Simulation summary

Ba2NiSbO6 [Fm-3m] by PET-OMat-S (machine-learned potential) => lowest optical phonon frequency at Γ (imaginary shown as negative) 115.3 1/cm
ordered InSBr0.5I0.5 [Cm] by HSE06+D3 => lowest optical phonon frequency at Γ (imaginary shown as negative) 27.94 1/cm
SrLaAg2Ga2 [P-3m1], ε_[11-20] = +1.2%, uniaxial by PET-OMAD-S (machine-learned potential) => lowest optical phonon frequency at Γ (imaginary shown as negative) 70.15 1/cm
Sn4PbSe5 [I4/m], pressurized to 8 GPa by DFT-LDA => lowest optical phonon frequency at Γ (imaginary shown as negative) 47.76 1/cm
LaAlTe2 [Pm], ε_[001] = -2.4%, uniaxial by GGA-PBEsol => lowest optical phonon frequency at Γ (imaginary shown as negative) 76.59 1/cm
KLi2F3 [Immm], biaxially strained by +1.6% in the (010) plane by r²SCAN => lowest optical phonon frequency at Γ (imaginary shown as negative) 126.0 1/cm
ScGeTe3 [P-31m] by SevenNet-0+D3(BJ) (machine-learned potential) => lowest optical phonon frequency at Γ (imaginary shown as negative) 32.78 1/cm
AgSn2Te3 [Immm] by HSE03 => lowest optical phonon frequency at Γ (imaginary shown as negative) 37.89 1/cm
In2Se (indium(I) selenide) [P-3m1], biaxially strained by -0.5% in the (11-20) plane by r²SCAN => lowest optical phonon frequency at Γ (imaginary shown as negative) 79.51 1/cm
VPt4 [I4/m] by SevenNet-l3i5 (machine-learned potential) => lowest optical phonon frequency at Γ (imaginary shown as negative) 73.44 1/cm
KAgZnS2 [P2/c] by r²SCAN => lowest optical phonon frequency at Γ (imaginary shown as negative) 33.33 1/cm, average electronic part of the relative permittivity 4.530, polarization-averaged long-wavelength refractive index 2.128
Co4Ni [Immm], +2.4% (100) biaxial strain, out-of-plane dimension fixed by GGA-PBEsol => lowest optical phonon frequency at Γ (imaginary shown as negative) 112.4 1/cm